First-principles data

| Formula | Space group | Case | Theory | Result |
|---|---|---|---|---|
| orthorhombic CuLiNaP | #31 | (201) surface | DFT (r2SCAN) | surface energy σ 0.5 J m-2 |
| monoclinic Mo₄Ta₈SbSe₂₃ | #8 | - | r2SCAN+rVV10 | magnetization M 0.0 μB/atom |